crystal	space group	functional	result
Na2ZrSeO6	R-3	PBEsol	hole eff. mass (directional harmonic avg.) 2.627 m_e; Hill-averaged Young's modulus 203.6 GPa; second-order elastic constant C11 278.6 GPa; second-order elastic constant C12 88.54 GPa; second-order elastic constant C13 90.68 GPa
scandium hafnium tantalum oxide ScHfTaO6	P-31c	HLE17	hole eff. mass (directional harmonic avg.) 1.345 m_e